With r2SCAN, we obtain for ScHfZrRh in P4mm, tetragonal a R(450 nm) of 47 %, a R(550 nm) of 55 %, a R(633 nm) of 56 % and a R(650 nm) of 56 %.